Computed values

formula, space group, method, remark, lowest optical-branch frequency at the BZ center (negative for an imaginary mode) [cm-1]
ZrTaFe2, P4/mmm, HISS, doubtful, -66.28